Formula & Case & Method & Remark & Result \\
\hline
H-terminated Si(100)-(2×1) (one H per dimer atom) & etch step (*Si)2(*SiH)Si• + IF5(g) → (*Si)2(*SiH)SiF + IF4(g) (the dangling bond taking F from IF5), A$_{cell}$ = 1.18 nm² & r2SCAN+rVV10 & this method missed its lab check on barriers; other bonds change too; semilocal DFT tends to lower or remove radicals' barriers & reverse barrier (from the adsorbed products) 2.93 eV; overall barrier (largest rise from any state to a later one, desorption included) 1.36 eV \\
α-cristobalite SiO2(101) with 4.9 single silanols per nm² & reaction O-SiMe3* + Zr(NMe2)4 → O-Zr(NMe2)3* + SiMe3(NMe2) (inhibitor's displacement; following O-H* + SiMe3(NMe2) → O-SiMe3* + HNMe2; the grafted Si is bonded to one O of the surface), 1.63 nm² cell & ωB97M-V//r2SCAN+rVV10 & not checked against measurements; a barrierless path may exist; other bonds change too; the saddle may be that of another motion & reverse barrier (from the adsorbed products) 2.21 eV \\
β-Si$_{3}$N$_{4}$(0001) facet functionalized with F at 6.0/nm² and NH at 6.0/nm² & etch step (*N)2SiF2 + Cl(g) → (*N)SiClF2 + *N• (Cl• breaking the Si-N back bond, from the Si side; once the site has reacted with 1 HF; the site also has a dative bond to *NH2), 1.50 nm² slab cell & HSE06-D3(BJ)//r2SCAN+rVV10 with a ωB97M-V cluster correction & r2SCAN+rVV10 missed its lab check on barriers; any barrier to the etchant's arrival is left out; other bonds change too; semilocal DFT tends to lower or remove radicals' barriers; the saddle covers only a later part of the step; the saddle covers only part of the step; the saddle may be that of another motion & reverse barrier 0.57 eV \\